Formula  Space group  Method  Modulus of rigidity (G) [GPa]  Young's modulus [GPa]
Sc$_{3}$O$_{3}$(BO$_{3}$)  No. 8  DFT (r2SCAN)  64  167
rock-salt LaTe  Fm-3m  DFT (r2SCAN)  23  62
Cd$_{3}$SeS$_{2}$  No. 43  r²SCAN+rVV10  16  43
Ni3GeS  Pmc21  r²SCAN+rVV10  43  117
mayenite electride (Ca$_{6}$Al$_{7}$O$_{16}$)  -  r²SCAN+rVV10  54  138
PdSeS  No. 19  r²SCAN+rVV10  24  62
LiCa$_{3}$Si$_{2}$N$_{5}$  No. 15  DFT (r2SCAN)  69  172
CrB-type nickel monoboride  -  DFT (r2SCAN)  121  318
PaSb$_{2}$ (protactinium diantimonide)  No. 129  r²SCAN+rVV10  46  117
CaLu$_{2}$O$_{4}$  No. 63  DFT (r2SCAN)  70  180
NaLi$_{2}$La$_{7}$Fe$_{2}$O$_{16}$  No. 8  DFT (r2SCAN)  72  184
CoMn$_{2}$O$_{4}$ (cobalt manganite)  No. 141  r²SCAN+U  60  159